First-principles data

Task: estimate the r2SCAN+rVV10 result for the reaction OH* + HCOOH → O2CH* + H2O (surface group's replacement) on hydroxylated monoclinic HfO2(-111), with 2.3 terminal OH and 2.3 bridging OH per nm² (1.31 nm² cell) (remark: not checked against measurements).
Answer: reaction energy (from the separated reactants to the separated products) -0.77 eV, reaction energy (from the separated reactants to the separated products, at the best site found) -1.09 eV, reaction energy (from the separated reactants to the adsorbed products, before desorption) -1.82 eV and desorption energy of the gaseous product 1.05 eV